First-principles data

RuNb3(001) slab (Cmcm), 6.8 Å thin film / LDA (remark: doubtful: it includes the strain energy of another functional's geometry) / surface energy 2.90 J/m²